DFT results

reaction SiHCl3* → SiHCl2* + Cl* on Si-terminated Mo3Si(110) precovered with 8.9 Cl per nm², lateral cell area: 1.35 nm²; rev-vdW-DF2 (remark: this method missed its lab check on clean surfaces' barriers; the saddle has no imaginary mode on a rigid slab; the surface itself rearranges; the layer rearranges into a higher form than its reference, and a lower one may exist; DFT didn't follow the whole path; the saddle is mainly another motion than the bond's breaking); transition-state energy relative to the adsorbed reactant 3.19 eV; E_a,app (from the gas-phase reactant) 2.89 eV
the reaction NbCl5* → NbCl4* + Cl* on Si-terminated NbSi2(10-12) precovered with 13.7 Si per nm², 1.53 nm² cell; harmonic transition-state theory on RPBE//rev-vdW-DF2 (remark: a ligand has nearly left the adsorbed molecule; the layer has a lower arrangement that the search missed; the surface itself rearranges; may be too fast, as any rise to the separated fragments isn't counted); log10(k_1/s⁻¹), forward step, T = 200 °C 11.2; log10(k_1/s⁻¹), forward step, T = 300 °C 11.4; log10(k_1/s⁻¹), forward step, T = 400 °C 11.6
amorphous In-Ga-O with In:Ga = 1:1, O atom (bonded to 1 In and 2 Ga; to 2 In and 1 Ga without the defect; 3.58 Å from the defect) at an O vacancy with one H 3.3 Å away (charge -1; as H on metal; the missing O was bonded to 1 In and 2 Ga; the metals nearest to the vacant site are In at 1.5 Å, Ga at 1.7 Å, Ga at 2.7 Å, Ga at 3.5 Å and In at 3.7 Å); r2SCAN meta-GGA (remark: not checked against measurements; a learned potential made the glass; metals trap two of the electrons, and in HSE06 such forms are almost never as stable as charge +1; without the cell's charged background, about 0.2 eV higher per unit of positive charge; with the core hole its sign may differ); initial-state oxygen 1s core-electron binding energy minus its mean value in the film without defects -0.12 eV; defect-induced initial-state shift in the O 1s binding energy of the same atom 0.44 eV
solution-phase reaction H2O + Si(OH)3(SiH2PH2) → Si(OH)4 + SiH3(PH2) (solvent: water), 1 M undissociated species in pure water, implicit solvent only; ωB97M-V/C-PCM//B3LYP-D4 (remark: checked against only a few measurements); ΔG_rxn at 25 °C -133.5 kJ mol⁻¹
reaction TaH2(NH3)Cp2* → TaH2(NH2)Cp2* + H* on N-terminated ε-TaN(10-11); harmonic transition-state theory on optB88-vdW//rev-vdW-DF2 (remark: the same calculation in rev-vdW-DF2 missed its lab check on barriers; an adsorbate's ring lies on the surface, and has nearly left its metal; the saddle is mainly another motion than the bond's breaking); log10(k_1/s⁻¹), forward step, T = 200 °C 0.4; log10(k_1/s⁻¹), forward step, T = 300 °C 2.9; log10(k_1/s⁻¹), forward step, T = 400 °C 4.6
monoclinic HfO2 [P21/c], La on Hf's site next to S on O's site, charge -1, on the O site with 3 Hf at 2.04 to 2.14 Å, atom: S with 4 Hf at 2.40 to 3.21 Å, 9 O at 2.64 to 3.08 Å and 1 La at 2.76 Å, part of the defect; r2SCAN meta-GGA; net Bader charge on S in the ground state -1.15 e
gas-phase abstraction Ru(CH3)Cp(CO)2 + O → Ru(CH2)Cp(CO)2 + OH; transition-state theory with Eckart tunneling on ωB97M-V//ωB97X-D3(BJ) (remark: not checked against measurements; one step's saddle wasn't found in DFT); decadic logarithm of the fraction of reactive collisions in the infinite-pressure limit at 100 °C -2.4; decadic logarithm of the fraction of reactive collisions in the infinite-pressure limit at 200 °C -2.6; decadic logarithm of the fraction of reactive collisions in the infinite-pressure limit at 300 °C -2.6; decadic logarithm of the fraction of reactive collisions in the infinite-pressure limit at 400 °C -2.7
pristine TiN (100) facet, C atom (bonded to 3 H and N; one of 2 alike) of intact adsorbed SiH3(NMe2), at a coverage of 0.86/nm²; r²SCAN on r²SCAN+rVV10 geometries (remark: the hole is probably overscreened in this small cell); QTAIM charge of C in the presence of the core hole, including the hole's charge -0.81 e; number of electrons gained by the adsorbate on core-hole formation from Bader analysis, which overestimates the charge transfer 0.50
atomic N adsorbed on zinc-blende ZnS(110), with one H2S for each top Zn, a third of them split into SH and H, coverage 0.82 per nm², reacted: NSH2 (with H2S from the surface, on Zn); ωB97M-V//r²SCAN+rVV10 (remark: not checked against measurements; the surface is metastable, as it has a lower form; other products may be lower); reactive adsorption energy relative to the gas-phase molecule (negative = exothermic) -3.28 eV
polar orthorhombic ZrO2 (space group Pca2_1) with 6.25% of the cations replaced by Al and 3.12% of the anions replaced by Cl, zero external stress, single Zr30Al2O62Cl2 SQS cell, concerted ferroelectric switching by O migration across the cation layers via Pbcm; r²SCAN+rVV10; V/N_cation at the transition state 33.43 Å³; calculated E_g (at the transition state) 4.09 eV
the aqueous cleavage of the Si-Ge bond of SiH2(GeH3)-GeH3 (a cluster model of SiGe) by F⁻, 6 further explicit waters, etchant at 1 mol/L, associative path; PBE0-D3(BJ)/SMD//B3LYP-D4 (remark: this method missed its lab check; no saddle was found, so a constrained structure stands in for it); relative free energy of TS2 at 25 °C (Si-Ge cleavage, separated reactants taken as zero) 81.0 kJ mol⁻¹; Gibbs free energy of TS3 (Si-O bond formation) relative to the separated reactants at 25 °C 80.8 kJ mol⁻¹
amorphous In-Ga-Zn oxide (In:Ga:Zn = 1:2:1), O atom (bonded to 1 In and 2 Ga; to 3 Ga without the defect; 3.01 Å from the defect) at an O vacancy holding one H (charge +1; as H on metal; the missing O was bonded to 1 In and 2 Ga; nearest metals Ga at 1.8 Å, Ga at 2.2 Å, In at 3.3 Å, In at 3.4 Å and Ga at 3.5 Å); r2SCAN meta-GGA (remark: such values missed their lab check; a learned potential made the glass); C_Q(¹⁷O) 3.77 MHz; electric field gradient asymmetry parameter 0.56